## ordered Rb₀.₅K₀.₅TlBr₁.₅Cl₀.₅ [Pm]
PET-MAD-S 1.6 (machine-learned potential) results
V/N: 37.1 Å³ per atom